amorphous InGaZnO4 of low density (5.53 g/cm³), O atom (bonded to 1 Ga and 3 Zn; 3.91 Å from the defect) at an O vacancy (charge +2; the missing O was bonded to 1 In, 1 Ga and 1 Zn; nearest metals Ga at 2.0 Å, Zn at 2.1 Å, In at 2.3 Å, Ga at 2.6 Å and Ga at 3.3 Å)
functional: HSE06 on r²SCAN geometries
remark: such values missed their lab check; a learned potential made the glass; includes a lasting rearrangement of the glass
quadrupole coupling C_Q of ¹⁷O: -3.98 MHz